Within r2SCAN, Pr2SbO5F (P21/c) is found to have a field gradient Vzz (Sb) of 6.82 ×10²¹ V/m², a field gradient's asymmetry (Sb) of 0.12, a quadrupole coupling size (Sb) of 89.5 MHz, a highest NQR line (Sb) of 26.8 MHz, a field gradient Vzz (F) of -3.44 ×10²¹ V/m² and a field gradient's asymmetry (F) of 0.73.
Within r2SCAN+rVV10, K₂SrCuCl₅ (Cmc2₁) is found to have a volume of 26 Å³/atom.
Within r2SCAN, HfNi₄Ag (F4̄3m) is found to have a nearest neighbours (Ni–Ni) of 2.38 Å, a nearest neighbours (Hf–Ni) of 2.80 Å and a nearest neighbours (Ni–Ag) of 2.80 Å.
Sr₂NiPtO₆ (P2₁/c) was studied in HSE06, where its computed band gap equals 0.5 eV.
Tl₂RhF₅ (C2/c) was studied in r2SCAN, where its mean Bader basin volume (Tl) equals 27.8 Å³, its mean Bader basin volume (Rh) equals 12.1 Å³ and its mean Bader basin volume (F) equals 13.7 Å³.
BiHfTe (R3̄m) was studied in r2SCAN+rVV10, where its states at the Fermi level equals 0.44 per eV per atom.
Ta₂AlC (R3m) was studied in r2SCAN, where its interband ε2 (0.5 eV) equals 17, its interband ε2 (0.75 eV) equals 21, its interband ε2 (1 eV) equals 19, its interband ε2 (1.25 eV) equals 18, its interband ε2 (1.5 eV) equals 17 and its interband ε2 (2 eV) equals 19.
NaAlH₄ (sodium aluminium hydride) (Cmcm) was studied in HSE06, where its computed band gap equals 6.0 eV.